TM predicts that V2W [I4/mmm] (on the lattice of Nb2W) has a DOS near EF (about ±0.2 eV) of 1.520 states/eV per atom and an average vF of 2.996 10⁵ m/s.